Simulation summary

1. gas-phase ion-pair formation e⁻ + SbCl2(NMe2) → SbCl2⁻ + NMe2⁺ + e⁻: ωB97M-V//ωB97X-D3(BJ) (remark: not checked against measurements; a ground state's spin is unsure; the ion is taken intact, though it has a lower isomer) thermodynamic threshold energy at 0 K 9.30 eV
2. amorphous InGaZnO4 cooled from the melt at 270 K/ps, H atom (of a hydroxyl; nearest O at 0.967 and 2.60 Å; its O has Ga at 1.86 Å (which has 4 O), In at 2.20 Å (5 O)) at interstitial H (charge -1; as a hydroxyl; nearest metals Ga at 2.5 Å, In at 2.7 Å, Zn at 3.0 Å, In at 3.4 Å and In at 3.5 Å): HSE06 on r2SCAN geometries (remark: such values missed their lab check, which had only other elements; a learned potential made the glass; it may ionize in a larger cell; metals trap two of the electrons, and in HSE06 such forms are almost never as stable as charge +1) ²H C_Q 0.298 MHz, η_Q 0.07
3. gaseous CCl4, name: carbon tetrachloride: ωB97M-V//ωB97X-D3(BJ) cation relaxation energy, E(relaxed) − E(at neutral geometry), for a cation in loosely bound fragments -0.69 eV
4. adsorbed SiH4 on Mo(110) with preadsorbed (CH3)3CN at 1.7 per nm², 1.75 nm² cell: r2SCAN+rVV10//rev-vdW-DF2 (remark: the same calculation in rev-vdW-DF2 missed its lab check on clean surfaces; an adsorbed state may be short-lived; it may split as it lands) chemisorption or physisorption energy (negative if bound) -2.92 eV
5. gaseous Si(iPr)F3⁺, doublet, cation of: trifluoro(isopropyl)silane: ωB97X-D3(BJ) Si Hirshfeld charge 0.74 e, Hirshfeld charge of the iPr ligand 0.61 e, Hirshfeld (stockholder) charge of each F atom -0.12 e, Hirshfeld spin population on the Si atom 0.19, Hirshfeld spin population on the isopropyl ligand 0.72, Hirshfeld ρ_s per F atom 0.03
6. amorphous SiO2 with 4.1 OH per nm², band of the Si-O stretch of OH bonded to Si (mixed with the motion of the slab's own bonds; 4 modes per cell) at the reacting site before the step O-H* + SiMe2(NMe2)2 → O-SiMe(NMe2)2* + CH4, 1.5 nm² cell: GGA-PBEsol (remark: not checked against measurements; one small patch, and a learned potential made the glass; rough, from few k-points) I_IR per cell (in-plane, x + y) 580 km/mol
7. brookite TiO2 with 2 Sr for Ti and 2 O vacancies in 8 formula units, lowest arrangement found, stress-free: HSE06 on r2SCAN+rVV10 geometries (remark: the same calculation in r2SCAN+rVV10 missed its lab check; the rutile cell is probably only metastable; the rutile cell is partly reconstructed; functionals give different forms of the rutile cell; the brookite cell is probably only metastable; the brookite cell is partly reconstructed; these methods wrongly put other TiO2 phases below rutile; the brookite cell's phonons weren't tested) relative phase energy E − E(rutile) -133.5 meV per formula unit
8. vacant Si site on the Si-terminated (011) facet of RhSi (structure type MnP), ideal cut, lowest-energy termination: RPBE + transition-state theory with r2SCAN vibrations (remark: the same calculation in r2SCAN missed its lab check on pure metals' adatoms) log10 of the defect diffusivity perpendicular to [100] in cm²/s at 300 °C -15.1, log10(δD_s / cm³ s⁻¹) at 100 °C across [100], stoichiometric crystal -44.8, log10(δD_s / cm³ s⁻¹) at 300 °C across [100], stoichiometric crystal -32.3, log10(δD_s / cm³ s⁻¹) at 400 °C across [100], stoichiometric crystal -28.9
9. AlN (wurtzite), Sc content 12.5% of cation sites, stress-free, one quasi-random Al42Sc6N48 cell: r2SCAN+rVV10 mean Z* of Al normal to the c axis 2.57 e, average Born effective charge of Al, ∥ c 2.72 e, mean Z* of Sc normal to the c axis 2.95 e, average Born effective charge of Sc, ∥ c 3.17 e, mean Z* of N normal to the c axis -2.61 e, average Born effective charge of N, ∥ c -2.78 e
10. gas-phase dissociative electron attachment e⁻ + GaBr3(py) → GaBr2(py)⁻ (as loosely held pieces) + Br, py: pyridine: r2SCAN-D4//ωB97X-D3(BJ) (remark: not checked against measurements) thermodynamic threshold energy at 0 K 1.49 eV
11. fluorinated (-111) surface of monoclinic HfO2 with 18.3 F atoms per nm², ligand transfer F* + Sn(acac)2 → acac* + SnF(acac), which hands acac to a top Hf atom (originally bonded to 5 F and 3 O), 1.31 nm² cell: RPBE//r2SCAN+rVV10 (remark: r2SCAN+rVV10 missed its lab check on barriers; a lower path may exist; crowded by its periodic images; the starting site has a lower form; the surface is metastable, as it has a lower form) activation energy E_a, referenced to the adsorbed state 0.60 eV, transition-state energy relative to the separated reactants 1.11 eV, energy barrier of the back reaction from the adsorbed products 1.93 eV
12. hexagonal Li2Ca, r2SCAN structure: LAK ρλ along the a axis at constant λ 12.3 ×10⁻¹⁶ Ω m², ρ₀λ product along c (constant mean free path approximation) 16.7 ×10⁻¹⁶ Ω m², resistivity scaling figure of merit ρλ (constant-λ approximation, from orientation-averaged σ) 13.5 ×10⁻¹⁶ Ω m²